Formula, Space group, Case, Functional, Result
Bi6O12W, "R-3, #148", applied [1-100]–[11-20] shear of +3%, GGA-PBEsol, E(ε) − E(0) 1.308 meV atom⁻¹; shear stress component 0.917 GPa
Al2WZn, "I-4m2, #119", +2% biaxial strain parallel to (001), HSE, E(ε) − E(0) 13.07 meV atom⁻¹; average of the two in-plane principal stresses (tension taken as positive) 6.878 GPa
B3 zinc oxide, -, "uniaxial ε_[001] = +2.4%, ε⊥ = 0", r²SCAN, E(ε) − E(0) 3.689 meV atom⁻¹; σ_uniaxial (tensile > 0) 4.148 GPa
Al2N3Sc, "I-4m2, #119", +1% uniaxial deformation along [001], r²SCAN, E(ε) − E(0) 0.525 meV atom⁻¹; σ_uniaxial (tensile > 0) 1.525 GPa
CaS3Sn2, "I4/mmm, #139", +1.5% uniaxial deformation along [100], GGA-PBEsol, E(ε) − E(0) 1.216 meV atom⁻¹; σ_uniaxial (tensile > 0) 1.112 GPa
α-Bi2O5Se, "Aem2, #39", "+1.6% biaxial strain in (100), no Poisson relaxation", PET-OMat-S+D3(BJ) (machine-learned potential), E(ε) − E(0) 3.202 meV atom⁻¹; average of the two in-plane principal stresses (tension taken as positive) 1.898 GPa
CdHg3Te4, "I-42m, #121", applied [001]–[110] shear of +2.25%, r²SCAN, E(ε) − E(0) 1.079 meV atom⁻¹; shear stress component 0.442 GPa
CsYSnCl6, P312, -2.25% biaxial strain in the (0001) plane, r2SCAN+SOC, E(ε) − E(0) 3.028 meV atom⁻¹; average of the two in-plane principal stresses (tension taken as positive) -0.563 GPa
Ba2MgCdZn2Se6, C2/m, +1.6% biaxial strain in the (010) plane, GGA-PBEsol, E(ε) − E(0) 2.436 meV atom⁻¹; average of the two in-plane principal stresses (tension taken as positive) 0.951 GPa
half-Heusler TaFeSb, F-43m, +0.8% biaxial strain in the (111) plane, r²SCAN, E(ε) − E(0) 2.084 meV atom⁻¹; average of the two in-plane principal stresses (tension taken as positive) 2.456 GPa
HfN3NbZr, "P3m1, #156", "-2.25% biaxial strain in (0001), no Poisson relaxation", PET-OMat-S (machine-learned potential), E(ε) − E(0) 21.42 meV atom⁻¹; average of the two in-plane principal stresses (tension taken as positive) -13.88 GPa
ZnAs (zinc monoarsenide), "Pbca, #61", -1.6% uniaxial deformation along [010], PET-MAD-S 1.6 (machine-learned potential), E(ε) − E(0) 1.865 meV atom⁻¹; σ_uniaxial (tensile > 0) -1.883 GPa